* Bi2MnFeO6 in R3: DFT-PBEsol total magnetic moment per atom 0.70 μB per atom
* Nb4V2C3N3 in C2/m: DFT-PBE (remark: doubtful: it includes the strain energy of another functional's geometry) E_f -0.79 eV/atom